Relaxed structures from a DFT study of HCl adsorbed on Al/Rh-terminated RhAl(110) precovered with 6.9 Cl per nm²

They can include metastable forms and reference structures, such as a clean host or a free molecule. Learned potentials proposed many of the starting structures, and made any amorphous part.

A slab (Al32Cl8HRh32), relaxed in rev-vdW-DF2 with the first 32 atoms held:
73
Lattice="10.3569 0 0 -3.4523 9.7646 0 0 0 22.5" pbc="T T F"
Rh 0.863 1.221 6
Al 3.452 1.221 6
Rh 6.042 1.221 6
Al 8.631 1.221 6
Al 0 3.662 6
Rh 2.589 3.662 6
Al 5.178 3.662 6
Rh 7.768 3.662 6
Rh -0.863 6.103 6
Al 1.726 6.103 6
Rh 4.315 6.103 6
Al 6.905 6.103 6
Al -1.726 8.544 6
Rh 0.863 8.544 6
Al 3.452 8.544 6
Rh 6.042 8.544 6
Al 0 0 8.114
Rh 2.589 0 8.114
Al 5.178 0 8.114
Rh 7.768 0 8.114
Rh -0.863 2.441 8.114
Al 1.726 2.441 8.114
Rh 4.315 2.441 8.114
Al 6.905 2.441 8.114
Al -1.726 4.882 8.114
Rh 0.863 4.882 8.114
Al 3.452 4.882 8.114
Rh 6.042 4.882 8.114
Rh -2.589 7.324 8.114
Al 0 7.324 8.114
Rh 2.589 7.324 8.114
Al 5.179 7.324 8.114
Rh 0.871 1.221 10.223
Al 3.446 1.229 10.248
Rh 6.036 1.228 10.21
Al 8.631 1.209 10.226
Al -0.012 3.659 10.237
Rh 2.571 3.666 10.208
Al 5.178 3.664 10.187
Rh 7.78 3.654 10.184
Rh -0.875 6.115 10.198
Al 1.71 6.1 10.226
Rh 4.317 6.111 10.203
Al 6.895 6.107 10.22
Al -1.724 8.544 10.233
Rh 0.861 8.548 10.21
Al 3.44 8.542 10.211
Rh 6.035 8.558 10.211
Rh 4.296 2.541 12.203
Rh 9.382 2.464 12.221
Rh 0.745 4.93 12.226
Rh 6.005 4.879 12.166
Rh 7.766 7.286 12.221
Rh 2.49 7.358 12.181
Rh 4.314 9.676 12.199
Rh 2.508 0.028 12.252
Al 5.101 0.055 12.434
Al 6.915 2.423 12.406
Al 3.403 4.915 12.392
Al 10.345 0.007 12.48
Al 1.75 2.441 12.489
Al 8.596 4.882 12.508
Al -0.029 7.331 12.557
Al 5.163 7.294 12.555
Cl 5.722 3.227 14.259
Cl 3.494 6.324 14.292
Cl 2.936 9.757 14.335
Cl 9.803 1.155 14.384
Cl 1.472 3.757 14.36
Cl 6.641 7.485 14.497
Cl -0.365 8.641 14.453
Cl 8.622 4.894 15.208
H 7.733 5.894 15.161

A slab (Al32Cl8HRh32), relaxed in rev-vdW-DF2 with the first 32 atoms held:
73
Lattice="10.3569 0 0 -3.4523 9.7646 0 0 0 22.5" pbc="T T F"
Rh 0.863 1.221 6
Al 3.452 1.221 6
Rh 6.042 1.221 6
Al 8.631 1.221 6
Al 0 3.662 6
Rh 2.589 3.662 6
Al 5.178 3.662 6
Rh 7.768 3.662 6
Rh -0.863 6.103 6
Al 1.726 6.103 6
Rh 4.315 6.103 6
Al 6.905 6.103 6
Al -1.726 8.544 6
Rh 0.863 8.544 6
Al 3.452 8.544 6
Rh 6.042 8.544 6
Al 0 0 8.114
Rh 2.589 0 8.114
Al 5.178 0 8.114
Rh 7.768 0 8.114
Rh -0.863 2.441 8.114
Al 1.726 2.441 8.114
Rh 4.315 2.441 8.114
Al 6.905 2.441 8.114
Al -1.726 4.882 8.114
Rh 0.863 4.882 8.114
Al 3.452 4.882 8.114
Rh 6.042 4.882 8.114
Rh -2.589 7.324 8.114
Al 0 7.324 8.114
Rh 2.589 7.324 8.114
Al 5.179 7.324 8.114
Rh 0.847 1.232 10.201
Al 3.448 1.236 10.225
Rh 6.054 1.208 10.216
Al 8.633 1.21 10.248
Rh 2.604 3.646 10.205
Al -0.001 3.667 10.223
Al 5.198 3.669 10.226
Rh 7.76 3.665 10.213
Rh -0.86 6.094 10.212
Al 1.737 6.098 10.218
Rh 4.31 6.101 10.208
Al 6.907 6.116 10.242
Al -1.718 8.55 10.229
Al 3.448 8.543 10.208
Rh 6.049 8.53 10.194
Rh 0.843 8.55 10.195
Rh 2.652 0.015 12.215
Rh -0.792 2.426 12.242
Rh 4.324 2.513 12.202
Rh 0.852 4.926 12.2
Rh 6.123 4.896 12.224
Rh 2.624 7.33 12.189
Rh -2.589 7.411 12.237
Rh 4.34 9.681 12.234
Al 5.138 0.023 12.385
Al 10.331 0.018 12.407
Al 6.971 2.405 12.419
Al 0.028 7.323 12.449
Al 1.734 2.46 12.468
Al -1.71 4.879 12.484
Al 3.475 4.882 12.46
Al 5.195 7.311 12.468
Cl 5.727 2.527 14.338
Cl 2.714 8.961 14.274
Cl 2.212 1.299 14.387
Cl 9.077 3.604 14.443
Cl 2.223 4.977 14.388
Cl 5.588 6.195 14.422
Cl -1.195 7.279 14.397
H 9.326 1.296 15.413
Cl 9.499 0.013 15.558

A slab (Al32Cl8HRh32), relaxed in rev-vdW-DF2 with the first 32 atoms held:
73
Lattice="10.3569 0 0 -3.4523 9.7646 0 0 0 22.5" pbc="T T F"
Rh 0.863 1.221 6
Al 3.452 1.221 6
Rh 6.042 1.221 6
Al 8.631 1.221 6
Al 0 3.662 6
Rh 2.589 3.662 6
Al 5.178 3.662 6
Rh 7.768 3.662 6
Rh -0.863 6.103 6
Al 1.726 6.103 6
Rh 4.315 6.103 6
Al 6.905 6.103 6
Al -1.726 8.544 6
Rh 0.863 8.544 6
Al 3.452 8.544 6
Rh 6.042 8.544 6
Al 0 0 8.114
Rh 2.589 0 8.114
Al 5.178 0 8.114
Rh 7.768 0 8.114
Rh -0.863 2.441 8.114
Al 1.726 2.441 8.114
Rh 4.315 2.441 8.114
Al 6.905 2.441 8.114
Al -1.726 4.882 8.114
Rh 0.863 4.882 8.114
Al 3.452 4.882 8.114
Rh 6.042 4.882 8.114
Rh -2.589 7.324 8.114
Al 0 7.324 8.114
Rh 2.589 7.324 8.114
Al 5.179 7.324 8.114
Rh 0.865 1.22 10.206
Rh 6.043 1.22 10.205
Al 8.655 1.216 10.248
Rh 2.592 3.65 10.205
Al 0.015 3.668 10.227
Al 5.192 3.659 10.207
Rh 7.778 3.66 10.208
Rh -0.866 6.109 10.197
Al 1.735 6.096 10.223
Rh 4.319 6.102 10.196
Al 6.892 6.106 10.227
Al -1.739 8.54 10.231
Rh 0.858 8.549 10.209
Al 3.438 8.545 10.21
Rh 6.035 8.556 10.203
Al 3.429 1.226 10.253
Rh -0.759 2.455 12.235
Rh 4.31 2.505 12.209
Rh 0.858 4.916 12.21
Rh 6.033 4.867 12.204
Rh 2.56 7.327 12.197
Rh 7.766 7.278 12.218
Rh 4.329 9.694 12.217
Rh -0.965 9.754 12.239
Al 5.104 0.039 12.387
Al 6.995 2.39 12.355
Al 3.467 4.871 12.386
Al 8.623 4.898 12.415
Al -0.006 7.316 12.435
Al 5.148 7.334 12.388
Al 10.301 0.022 12.579
Al 1.789 2.427 12.657
Cl 5.818 2.965 14.244
Cl 2.538 5.708 14.308
Cl 6.203 6.681 14.315
Cl 2.893 9.467 14.297
Cl -1.186 3.851 14.37
Cl -0.464 8.413 14.391
Cl 2.018 2.373 14.949
Cl 10.125 0.142 15.064
H 0.778 1.157 15.114

A slab (Al32Cl8HRh32), relaxed in rev-vdW-DF2 with the first 32 atoms held:
73
Lattice="10.3569 0 0 -3.4523 9.7646 0 0 0 22.5" pbc="T T F"
Rh 0.863 1.221 6
Al 3.452 1.221 6
Rh 6.042 1.221 6
Al 8.631 1.221 6
Al 0 3.662 6
Rh 2.589 3.662 6
Al 5.178 3.662 6
Rh 7.768 3.662 6
Rh -0.863 6.103 6
Al 1.726 6.103 6
Rh 4.315 6.103 6
Al 6.905 6.103 6
Al -1.726 8.544 6
Rh 0.863 8.544 6
Al 3.452 8.544 6
Rh 6.042 8.544 6
Al 0 0 8.114
Rh 2.589 0 8.114
Al 5.178 0 8.114
Rh 7.768 0 8.114
Rh -0.863 2.441 8.114
Al 1.726 2.441 8.114
Rh 4.315 2.441 8.114
Al 6.905 2.441 8.114
Al -1.726 4.882 8.114
Rh 0.863 4.882 8.114
Al 3.452 4.882 8.114
Rh 6.042 4.882 8.114
Rh -2.589 7.324 8.114
Al 0 7.324 8.114
Rh 2.589 7.324 8.114
Al 5.179 7.324 8.114
Rh 0.827 1.243 10.233
Al 3.445 1.216 10.207
Rh 6.044 1.215 10.214
Al 8.628 1.229 10.232
Rh 2.586 3.656 10.191
Al 5.178 3.662 10.207
Rh 7.771 3.667 10.191
Rh -0.827 6.08 10.233
Al 1.729 6.094 10.232
Rh 4.312 6.109 10.214
Al 6.912 6.107 10.207
Al -1.726 8.544 10.203
Rh 0.848 8.548 10.203
Al 3.452 8.544 10.207
Rh 6.056 8.54 10.203
Al 0 3.662 10.264
Rh 7.698 0.031 12.189
Rh 4.233 2.491 12.18
Rh 6.123 4.832 12.18
Rh 2.659 7.293 12.189
Rh 7.702 7.378 12.176
Rh -0.798 9.71 12.176
Rh 9.439 2.456 12.298
Rh 0.917 4.867 12.298
Al 10.334 0.008 12.498
Al 1.701 2.415 12.459
Al 6.87 2.427 12.47
Al -1.702 4.909 12.458
Al 3.486 4.897 12.47
Al 0.022 7.315 12.498
Al 5.187 7.327 12.551
Al 1.717 9.761 12.551
Cl 1.692 0.859 14.328
Cl 4.9 5.438 14.349
Cl -1.69 6.467 14.327
Cl 5.458 1.888 14.35
Cl 1.602 8.126 14.37
Cl 5.305 8.965 14.37
Cl 9.153 2.677 14.793
Cl 1.206 4.647 14.791
H -0.002 3.66 14.927

A slab (Al32Cl7Rh32), relaxed in rev-vdW-DF2 with the first 32 atoms held:
71
Lattice="10.3569 0 0 -3.4523 9.7646 0 0 0 22.5" pbc="T T F"
Rh 0.863 1.221 6
Al 3.452 1.221 6
Rh 6.042 1.221 6
Al 8.631 1.221 6
Al 0 3.662 6
Rh 2.589 3.662 6
Al 5.178 3.662 6
Rh 7.768 3.662 6
Rh -0.863 6.103 6
Al 1.726 6.103 6
Rh 4.315 6.103 6
Al 6.905 6.103 6
Al -1.726 8.544 6
Rh 0.863 8.544 6
Al 3.452 8.544 6
Rh 6.042 8.544 6
Al 0 0 8.114
Rh 2.589 0 8.114
Al 5.178 0 8.114
Rh 7.768 0 8.114
Rh -0.863 2.441 8.114
Al 1.726 2.441 8.114
Rh 4.315 2.441 8.114
Al 6.905 2.441 8.114
Al -1.726 4.882 8.114
Rh 0.863 4.882 8.114
Al 3.452 4.882 8.114
Rh 6.042 4.882 8.114
Rh -2.589 7.324 8.114
Al 0 7.324 8.114
Rh 2.589 7.324 8.114
Al 5.179 7.324 8.114
Rh 0.877 1.22 10.192
Al 3.442 1.214 10.239
Rh 6.034 1.229 10.215
Al 5.177 3.644 10.22
Al 0.001 3.664 10.211
Rh 2.588 3.668 10.209
Rh 7.787 3.65 10.223
Rh -0.875 6.116 10.194
Al 1.736 6.095 10.22
Rh 4.336 6.095 10.201
Al 6.891 6.1 10.221
Al -1.727 8.534 10.222
Rh 0.874 8.544 10.216
Al 3.448 8.547 10.225
Rh 6.026 8.554 10.202
Al 8.639 1.224 10.251
Rh -0.767 2.44 12.25
Rh 4.332 2.371 12.215
Rh 0.869 4.85 12.189
Rh 5.973 4.862 12.198
Rh -2.562 7.255 12.207
Rh 2.552 7.322 12.2
Rh -0.948 9.735 12.232
Rh 4.354 9.705 12.241
Al 10.329 0.008 12.384
Al 6.957 2.394 12.442
Al 8.6 4.908 12.398
Al 1.748 2.427 12.473
Al 3.46 4.87 12.474
Al 0.016 7.292 12.454
Al 5.178 7.301 12.479
Al 1.723 9.756 12.496
Cl 6.436 3.599 14.338
Cl -0.635 4.117 14.275
Cl 6.493 0.062 14.406
Cl 2.945 2.476 14.419
Cl 3.006 6.051 14.402
Cl 6.482 7.55 14.383
Cl -0.312 8.498 14.391
